Computed values

| compound | symmetry | system | theory | remark | result |
|---|---|---|---|---|---|
| monoclinic hafnium oxide | - | complex of Sr incorporated on the Hf sublattice and N incorporated on the O sublattice, charge +2, spin 1/2, on the O site with 3 Hf at a mean 2.08 Å, about C1 symmetry, nucleus: O with 1 N at 1.38 Å and 3 Hf at 2.24 to 2.37 Å, 1.38 Å from the atom with the most spin | DD-PBE0 on HSE06 geometries | - | a_iso(¹⁷O) -12.9 MHz; ¹⁷O anisotropic HFCC A_aniso (A∥ = A_iso + 2A_aniso) -20.7 MHz; quadrupolar coupling constant χ of oxygen-17 -11.7 MHz; spin density integrated over the atom's Voronoi cell 0.105 electrons |
| reaction HI* → H* + I* on Ru/Si-terminated CsCl-type RuSi(110) precovered with 5.1 I per nm² | - | 0.97 nm² cell | r2SCAN+rVV10//rev-vdW-DF2 | the same calculation in rev-vdW-DF2 missed its lab check on clean surfaces' barriers | ETS − EIS, with the adsorbed reactant as initial state 0.28 eV |
| rock-salt tantalum carbide | Fm-3m, cubic | Au incorporated on the Ta sublattice | DFT-PBEsol | a doubtful electronic state; it may have changed its form; not checked against measurements | strain-induced change in formation energy, (001) biaxial strain of +2% -369 meV |
| amorphous ternary oxide containing indium and zinc in a mole ratio of 1 to 5 | - | O atom (of a hydroxyl; neighbours Zn at 1.97 Å (which has 4 O), Zn at 2.09 Å (4 O), Zn at 2.22 Å (5 O); H at 0.993 Å; 0.99 Å from the defect) at interstitial H (charge +1; as a hydroxyl; nearest metals Zn at 2.3 Å, Zn at 2.4 Å, Zn at 2.5 Å, Zn at 2.5 Å and Zn at 2.8 Å), 1 eV broadening, energy scale calibrated to ZnO's measured peak | LAK with a full core hole on r2SCAN geometries | such values missed their lab check; a learned potential made the glass | leading-edge position of the O K-edge XAS at σ_abs = 0.25 Mb 533.33 eV; centroid energy of the O K-edge absorption spectrum between 528 and 548 eV 539.42 eV; O K-edge absorption peak energy (single peak) 539.0 eV |
| amorphous 2:3:1 indium-gallium-zinc oxide | - | 16 O atoms (those within 4 Å of the defect) at an O vacancy holding one H (charge -1; as H on metal; the missing O was bonded to 1 In, 2 Ga and 1 Zn; nearest metals Ga at 1.6 Å, Ga at 1.8 Å, Zn at 2.5 Å, In at 2.8 Å and Ga at 3.3 Å) | DFT (r2SCAN) | not checked against measurements; a learned potential made the glass; metals trap two of the electrons, and in HSE06 such forms are almost never as stable as charge +1; without the cell's charged background, about 0.2 eV higher per unit of positive charge | initial-state contribution to the mean oxygen 1s binding-energy shift from the same atoms in the absence of the defect -0.08 eV |
| N_O near the a-HfO2/a-InGaZn4O7 interface | - | 1.9 Å into the amorphous InGaZn4O7 from interface 2, at a site bonded to 1 Ga + 1 In + 2 Zn | hybrid DFT (HSE06) | one site in one model; one charge is only metastable; the glass itself may hold the carrier; includes a wider rearrangement of the stack; not converged with the cell's size; this method missed its lab check | (+3/+2) charge transition level above the a-InGaZn4O7 VBM 3.16 eV; depth of the (+3/+2) defect level below the conduction band edge of amorphous InGaZn4O7 -0.69 eV; (+3/+2) charge transition level above the a-HfO2 VBM 3.18 eV; depth of the (+3/+2) defect level below the conduction band edge of amorphous HfO2 2.37 eV |
| Si-H bond oxidation by aqueous peracetic acid (Si cluster model SiH2(SiH3)-H) | - | 3 further explicit waters, etchant at 1 mol/L, an alternative to the lowest path found, multistep oxidation | ωB97M-V/SMD//B3LYP-D4 | this method missed its lab check | ΔG‡(25 °C, largest rise from reactants or any earlier minimum) 143.2 kJ mol⁻¹ |
| rutile titanium dioxide | P42/mnm, tetragonal | Tc incorporated on the Ti sublattice, charge 0, spin 3/2, about D2h symmetry, nucleus: Ti with 6 O at 1.93 to 2.00 Å, 2.98 Å from the atom with the most spin, mean of 2 alike | r2SCAN on HSE06 geometries | not checked against measurements | ⁴⁷Ti quadrupolar coupling constant -17.2 MHz |
| N loss from Ta(CH3)NCl2* to give Ta(CH3)Cl2* and N* on N-terminated ε-TaN(10-11) | - | - | rev-vdW-DF2 | this method missed its lab check; the saddle has no imaginary mode on a rigid slab | ETS − EIS, with the adsorbed reactant as initial state 1.16 eV |
| reaction Me-amd* → CH3NC(CH3)NCH2* + H* on Al-terminated Ni2Al3(10-11) | - | Me-amd: N,N'-dimethylacetamidinate | rev-vdW-DF2 | this method missed its lab check | ETS − EIS, with the adsorbed reactant as initial state 1.17 eV |
| polar orthorhombic (Pca21) ZrO2 with Sn on 6.25% of the cation sites | - | (111) film at -2% biaxial strain, one quasi-random Zr30Sn2O64 cell, lowest unconstrained path found for polarization reversal in 32 formula units | HSE06 on r2SCAN+rVV10 geometries | - | calculated VBM–CBM gap (at the transition state) 5.37 eV |
| V_O with added N near the a-ZrO2/a-Al2O3 interface | - | 0.1 Å into the amorphous Al2O3 from interface 1 | DFT (r2SCAN) | one site in one model; a metastable level in HSE06; the defect moves or rebonds away from this site; includes a wider rearrangement of the stack; its depth differs with its charge; the same calculation in HSE06 missed its lab check | (+3/+2) charge transition level above the a-ZrO2 VBM 0.81 eV; (+2/+1) charge transition level above the a-ZrO2 VBM 0.93 eV |
| antipolar Pbca phase of HfO2 with Al and W substituted on 6.25% and 3.12% of the cation sites, respectively | - | stress-free, one quasi-random Hf29Al2WO64 cell | r2SCAN+rVV10 | - | ECN of O 3.4; mean bond length at O sites 2.109 Å |
| B diffusion toward the bulk at the Al-terminated NiAl(100) surface | - | 1.5 B atoms/nm², from its most stable site up to 2.15 Å deep to that 2.15 to 4.3 Å deep | rev-vdW-DF2 + harmonic transition-state theory | not checked against measurements; a host atom moved far off its site; metastable, as a structure with a displaced host atom lies lower; run without spin, though it may be magnetic; a lower route may have been missed | common logarithm of the first-order rate constant (s⁻¹) at 200 °C 3.5; common logarithm of the first-order rate constant (s⁻¹) at 300 °C 5.1; common logarithm of the first-order rate constant (s⁻¹) at 400 °C 6.2 |
| RhCl(PF3)2 adsorbed on O-precovered Rh(211) with 7.9 O atoms per nm² | - | 1.78 nm² cell | rev-vdW-DF2 | this method missed its lab check on clean surfaces; the surface itself rearranges; the layer rearranges into a higher form than its reference, and a lower one may exist; it may split as it lands; a bond is so stretched that an adsorbate may be little more than its pieces; an adsorbed state may be short-lived | ΔE_ads relative to the clean surface (positive = weaker adsorption) 1.57 eV |
| Si2N2O in the amorphous state | - | reaction Si-N + CH3OH → Si-OCH3 + H-N of one molecule with one Si-N bond, at one 1.69 Å bond picked as typical, with the attacked Si bonded to 1 O and 3 N, and the leaving N to 3 Si at angles of 90° and 156° to the bond | r2SCAN on r2SCAN+rVV10 geometries | not checked against measurements; a learned potential made the glass; other bonds change too | energy of the unreacted molecule adjacent to the bond vs. the isolated molecule and guest-free glass 1.99 eV |
| Si0.5Ge0.5(100)-(2×1):Cl with one Cl per dimer atom | - | surface Cl atom (bonded to Ge, and to Al of the adsorbate; 0.1 Å above the adsorbate-free surface's top heavy atom) beside reacted AlMe3 (split into C2H6AlCl (with Cl from the slab, on Cl) and CH3 (on Si)), coverage 0.82 per nm² | r2SCAN on r2SCAN+rVV10 geometries | one random arrangement of the alloy; other products may be lower | Bader effective charge of chlorine in the ground state -0.63 e; final-state partial charge on Cl from Bader analysis, including the charge of the core hole -0.01 e |
| ditantalum nitride (Ta2N) | P-3m1, trigonal | freestanding [10-10]-oriented nanowire, 0.82 nm in diameter,, 21 atoms per repeat, as Ta14N7 | PBEsol on rescaled r2SCAN geometries | this method missed its lab check on elements' work functions | work function 3.89 eV |
| amorphous InGaZnO4 of low density (4.75 g/cm³) | - | O atom (bonded to 2 In and 2 Zn; 2.85 Å from the defect) at an O vacancy holding two H (charge 0; as two H on metals; the missing O was bonded to 2 In, 1 Ga and 1 Zn; nearest metals In at 2.0 Å, Ga at 2.3 Å, Zn at 2.6 Å, In at 2.6 Å and Zn at 3.5 Å) | LAK on r2SCAN geometries | such values missed their lab check; a learned potential made the glass; includes a lasting rearrangement of the glass; the sign means little, as η is near 1 | ¹⁷O quadrupolar coupling constant C_Q -1.57 MHz |
| amorphous ternary oxide containing gallium and zinc in a mole ratio of 5 to 1 | - | Ga atom (bonded to 6 O at 1.90 to 2.12 Å), defect-free, quenched sample 7 | HSE06 on r2SCAN geometries | such values missed their lab check; a learned potential made the glass | ⁷¹Ga C_Q -15.7 MHz |
| cubic aluminum arsenide | - | Al-on-As antisite defect, net spin 0 μB at charge +4 and 1 μB at charge +3 | HISS | one charge is never the lowest (negative U); this method missed its lab check | transition level ε(+4/+3) measured from the VBM 0.34 eV; transition level ε(+4/+3) measured down from the CBM 2.03 eV |
| intermediate of the gas-phase ligand exchange AlH(CH3)2 + Al(N(CH3)2)3 → Al(N(CH3)2)(CH3)2 + AlH(N(CH3)2)2 | - | singlet, with both the old and the new bonds | r2SCAN-D4//ωB97X-D3(BJ) | not checked against measurements | H(298 K) − ΣH(free reactants, 298 K) -175.6 kJ mol⁻¹ |
| gas-phase reaction W(NH2)2Br3 + NH3 → W(NH2)3Br2 + HBr | - | - | ωB97M-V//ωB97X-D3(BJ) | - | Eckart tunneling correction factor for the highest transition state at 100 °C 1; Eckart tunneling correction factor for the highest transition state at 200 °C 1; Eckart tunneling correction factor for the highest transition state at 300 °C 1; Eckart tunneling correction factor for the highest transition state at 400 °C 1 |
| Pca2_1 HfO2:(La,Y) with 3.12% La and 3.12% Y on the cation sublattice and 1.56% charge-compensating V_O on the O sublattice | - | stress-free, one quasi-random Hf30LaYO63 cell, single domain, axis 1 the long one and 3 along the polarization as counted from fluorite | DFT (LDA) | not checked against measurements | C44 91 GPa; C55 92 GPa; C66 127 GPa |